{"formula": "B diffusion along the Σ5 (001) twist grain boundary in bcc Mo", "xc": "DFT (PBEsol)", "remark": "the same calculation in r2SCAN missed its lab check", "E(substitutional B) − E(most stable B state there) [eV]": 0.94, "E(B_i) − E(most stable B state there) [eV]": 0.00}